First-principles data

Task: estimate the DFT-PBEsol result for CMoNNb [R3m].
Answer: calculated band gap 0.00 eV

Task: estimate the hybrid DFT (HSE06) result for CaHg₂ZnS₄ (calcium mercury zinc sulfide) [P3m1].
Answer: calculated band gap 1.38 eV